compound	system	method	remark	quadrupole coupling C_Q of ¹¹⁵In [MHz]
amorphous-phase InGaZnO₄	In atom (bonded to 6 O at 2.08 to 2.45 Å), undefected host, quenched structure no. 3	HSE06 on r2SCAN geometries	such values missed their lab check, which had only other elements; a learned potential made the glass	249